First-principles data

Mn4Rh3Pt in R-3m / r2SCAN / first-neighbor distance r(Mn–Rh) 2.62 Å / first-neighbor distance r(Mn–Pt) 2.66 Å
BaY2F8 in P4/mmm / r2SCAN / first-neighbor distance r(Y–F) 2.29 Å / first-neighbor distance r(Ba–F) 2.66 Å